DFT results

## gaseous Mo(NtBu)F, name: (tert-butylimido)fluoromolybdenum
binary-encounter-Bethe (BEB) theory on Hartree-Fock orbitals with an ωB97M-V threshold results
remark: not checked against measurements; Hartree-Fock's electronic state may differ from DFT's
rate coefficient for ionization by electron impact (Maxwell–Boltzmann distribution, k_BT_e = 2 eV): 4.8e-16 m³/s
rate coefficient for ionization by electron impact (Maxwell–Boltzmann distribution, k_BT_e = 3 eV): 3.3e-15 m³/s
rate coefficient for ionization by electron impact (Maxwell–Boltzmann distribution, k_BT_e = 5 eV): 2.1e-14 m³/s
rate coefficient for ionization by electron impact (Maxwell–Boltzmann distribution, k_BT_e = 10 eV): 1.1e-13 m³/s

## gaseous SiBrI2, name: bromodiiodosilyl radical
binary-encounter-Bethe (BEB) theory on Hartree-Fock orbitals with an ωB97M-V threshold results
remark: not checked against measurements
rate coefficient for ionization by electron impact (Maxwell–Boltzmann distribution, k_BT_e = 2 eV): 8.2e-16 m³/s
rate coefficient for ionization by electron impact (Maxwell–Boltzmann distribution, k_BT_e = 3 eV): 5.9e-15 m³/s
rate coefficient for ionization by electron impact (Maxwell–Boltzmann distribution, k_BT_e = 5 eV): 3.3e-14 m³/s
rate coefficient for ionization by electron impact (Maxwell–Boltzmann distribution, k_BT_e = 10 eV): 1.5e-13 m³/s

## gaseous HSO2, name: hydridodioxosulfur
binary-encounter-Bethe (BEB) theory on Hartree-Fock orbitals with an ωB97M-V threshold results
remark: not checked against measurements
rate coefficient for ionization by electron impact (Maxwell–Boltzmann distribution, k_BT_e = 2 eV): 4.8e-17 m³/s
rate coefficient for ionization by electron impact (Maxwell–Boltzmann distribution, k_BT_e = 3 eV): 5.1e-16 m³/s
rate coefficient for ionization by electron impact (Maxwell–Boltzmann distribution, k_BT_e = 5 eV): 4.3e-15 m³/s
rate coefficient for ionization by electron impact (Maxwell–Boltzmann distribution, k_BT_e = 10 eV): 2.8e-14 m³/s

## gaseous SnH2(NMe2), name: (dimethylamido)dihydridotin
binary-encounter-Bethe (BEB) theory on Hartree-Fock orbitals with an ωB97M-V threshold results
remark: not checked against measurements; its ionization threshold is unsure
rate coefficient for ionization by electron impact (Maxwell–Boltzmann distribution, k_BT_e = 2 eV): 7e-16 m³/s
rate coefficient for ionization by electron impact (Maxwell–Boltzmann distribution, k_BT_e = 3 eV): 4.1e-15 m³/s
rate coefficient for ionization by electron impact (Maxwell–Boltzmann distribution, k_BT_e = 5 eV): 2.1e-14 m³/s
rate coefficient for ionization by electron impact (Maxwell–Boltzmann distribution, k_BT_e = 10 eV): 9.8e-14 m³/s